Simulation summary

Crystal; Space group; Case; Functional; Remark; Result
AgGaSe2; Ibam; -; HSE06+D3; doubtful; mean electron mass 0.19 electron masses
Pb2HfTiO6; Fm-3m; -; AM05; -; hole mass (harmonic mean over directions) 0.453 m_e
C5H10CdN4O4S2; P212121; P = 2 GPa; rVV10; -; volume 10.2 Å³ per atom
Na2TlNbO4; I-42m; -; optB86b-vdW; doubtful: it includes the strain energy of another functional's geometry; energy of formation -2.06 eV per atom
FeNi4Zn3; P4/mmm; +1% biaxial strain in the (001) plane; BEEF-vdW; -; "density of states within about 0.2 eV of the Fermi level 0.568 states/eV per atom; spin polarisation near the Fermi level -42.60 %; largest spin moment on one atom 2.811 μB; energy relative to the unstrained cell 0.590 meV/atom; mean in-plane stress, positive in tension 0.947 GPa"
Sn6Ge5Si; P3m1; biaxial ε_∥ = -0.8%, (0001) plane; SevenNet-l3i5 (machine-learned potential); -; volume 29.2 Å³ per atom
Ge2Ga2Se5; P-3m1; -; vdW-DF-C09; -; theoretical band gap 0.00 eV
Ag7Ge; Fm-3m; biaxial ε_∥ = +1%, (001) plane; SOGGA; -; volume 16.5 Å³ per atom
BaBi2S4; Cmcm; constrained to the SrBi2S4 lattice; DFT-r2SCAN; -; median energy of the optical transitions 3.864 eV
Co4Pd3Ni; Immm; -; MACE-MPA-0 (machine-learned potential); -; volume 12.8 Å³ per atom
Zr6CuZn; Pm-3; -; PET-OMat-S (machine-learned potential); -; volume 20.5 Å³ per atom
SrAuGe2; Cmcm; -; BEEF-vdW; -; density of states within about 0.2 eV of the Fermi level 0.389 states/eV per atom